When HgLiRbS$_{2}$ (I$\bar{4}$m2, tetragonal) is calculated with r2SCAN + SOC, the valence spin splitting is 0.00 meV, the conduction spin splitting is 0.00 meV and the conduction spin splitting coefficient α is 0.10 eV Å. We ran r2SCAN + SOC on ReNaRbH$_{9}$ (Pnma, orthorhombic) and found that its valence spin splitting is 0.00 meV, its valence spin splitting coefficient α is 0.00 eV Å, its conduction spin splitting is 0.00 meV and its conduction spin splitting coefficient α is 0.00 eV Å.